r2SCAN gives the (001) facet of Ta-W-Pt compound TaW8Pt (P4/nmm, #129) an adsorption energy of the undissociated H2O molecule with the r²SCAN meta-GGA of -0.57 eV.
r2SCAN gives ordered CoGe0.3Si0.7(100) (Pmc21, #26) an adsorption energy of the undissociated H2O molecule with the r²SCAN meta-GGA of -0.59 eV.
r2SCAN predicts that P-AlTi3C(100) has an adsorption energy of the undissociated H2O molecule with the r²SCAN meta-GGA of -0.94 eV.
r2SCAN predicts that AuPdIr2RhZr(001) (C2/m, #12) has an adsorption energy of the undissociated H2O molecule with the r²SCAN meta-GGA of -0.35 eV.
r2SCAN predicts that the (001) facet of titanium niobium gold boride (Ti2NbAu2B4) (P21/m, #11) has an adsorption energy of the undissociated H2O molecule with the r²SCAN meta-GGA of -0.29 eV.
r2SCAN gives the (001) facet of Mo-Ir-Pt compound MoIrPt2 (C2/m, #12) an adsorption energy of the undissociated H2O molecule with the r²SCAN meta-GGA of -0.55 eV.
r2SCAN gives Mo3Te3S(10-11) (R-3, #148) an adsorption energy of the undissociated H2O molecule with the r²SCAN meta-GGA of -0.81 eV.
r2SCAN gives the (101) surface of MgNi2Pt9Zn4 (Pmmm) an adsorption energy of the undissociated H2O molecule with the r²SCAN meta-GGA of -0.80 eV.
r2SCAN predicts that the (001) facet of Mn-Ir-Pd compound Mn2Ir3Pd2 (I4/mmm, #139) has an adsorption energy of the undissociated H2O molecule with the r²SCAN meta-GGA of -0.31 eV.
r2SCAN gives the (001) facet of nickel copper germanide (NiCu47Ge6) (Pm, #6) an adsorption energy of the undissociated H2O molecule with the r²SCAN meta-GGA of -0.62 eV.
r2SCAN gives ordered Zr0.5Ti2.5N2(100) (C2/m, #12) an adsorption energy of the undissociated H2O molecule with the r²SCAN meta-GGA of -0.86 eV.
r2SCAN gives the (10-1) surface of Sb11S18 (P1) an adsorption energy of the undissociated H2O molecule with the r²SCAN meta-GGA of -0.42 eV.
r2SCAN predicts that the (010) facet of Nb-Ag-Bi compound Nb6AgBi (Cmcm, #63) has an adsorption energy of the undissociated H2O molecule with the r²SCAN meta-GGA of -0.31 eV.
r2SCAN gives the (001) facet of V-Rh-Ir-Pt compound VRhIr2Pt2 (C2/m, #12) an adsorption energy of the undissociated H2O molecule with the r²SCAN meta-GGA of -0.32 eV.
r2SCAN gives the (001) facet of platinum silicide (Pt3Si) (P4/nmm, #129) an adsorption energy of the undissociated H2O molecule with the r²SCAN meta-GGA of -0.41 eV.
r2SCAN predicts that the (110) surface of Ni3Si (I-4) has an adsorption energy of the undissociated H2O molecule with the r²SCAN meta-GGA of -0.59 eV.
r2SCAN gives HfBi24Pb3Te12Se12S4(001) (Cm, #8) an adsorption energy of the undissociated H2O molecule with the r²SCAN meta-GGA of -0.48 eV.
r2SCAN predicts that the (001) facet of sodium magnesium aluminum germanide (Na2MgAlGe2) (P-4m2, #115) has an adsorption energy of the undissociated H2O molecule with the r²SCAN meta-GGA of -0.53 eV.
r2SCAN gives the (0001) facet of Co-Ru compound Co3Ru (P-6m2, #187) an adsorption energy of the undissociated H2O molecule with the r²SCAN meta-GGA of -0.37 eV.
r2SCAN predicts that Th2As3S(001) (P21/m, #11) has an adsorption energy of the undissociated H2O molecule with the r²SCAN meta-GGA of -0.85 eV.
r2SCAN predicts that WTaBC(010) (Cmcm, #63) has an adsorption energy of the undissociated H2O molecule with the r²SCAN meta-GGA of -0.85 eV.
r2SCAN predicts that Ga4ZnPtIr5Mg(010) (Imm2, #44) has an adsorption energy of the undissociated H2O molecule with the r²SCAN meta-GGA of -0.75 eV.
r2SCAN predicts that the (010) facet of scandium palladium boride (ScPdB3) (Cmcm, #63) has an adsorption energy of the undissociated H2O molecule with the r²SCAN meta-GGA of -0.45 eV.
r2SCAN gives the (001) facet of sodium gallium silicide (NaGaSi) (P4/nmm, #129) an adsorption energy of the undissociated H2O molecule with the r²SCAN meta-GGA of -0.54 eV.
r2SCAN gives Ga9Ge2BiAs6(100) (C2, #5) an adsorption energy of the undissociated H2O molecule with the r²SCAN meta-GGA of -0.83 eV.
r2SCAN predicts that the (101) facet of iridium silicide (Ir3Si) (I4/mcm, #140) has an adsorption energy of the undissociated H2O molecule with the r²SCAN meta-GGA of -0.64 eV.
r2SCAN gives ordered TiSe1.5S0.5(01-12) (R-3m, #166) an adsorption energy of the undissociated H2O molecule with the r²SCAN meta-GGA of -0.75 eV.
r2SCAN predicts that the (11-20) surface of LiNi2Sn2 (P-3m1) has an adsorption energy of the undissociated H2O molecule with the r²SCAN meta-GGA of -0.73 eV.
r2SCAN predicts that the (0001) facet of titanium silver nitride (Ti2AgN) (P-3m1, #164) has an adsorption energy of the undissociated H2O molecule with the r²SCAN meta-GGA of -0.29 eV.
r2SCAN predicts that the (0001) facet of Nb-Rh-Pd compound NbRh3Pd2 (P-3m1, #164) has an adsorption energy of the undissociated H2O molecule with the r²SCAN meta-GGA of -0.38 eV.
r2SCAN gives the (1-10) facet of chromium oxide (Cr3O5) (Cmcm, #63) an adsorption energy of the undissociated H2O molecule with the r²SCAN meta-GGA of -1.09 eV.
r2SCAN gives the (100) surface of WIr (Pmma) an adsorption energy of the undissociated H2O molecule with the r²SCAN meta-GGA of -0.76 eV.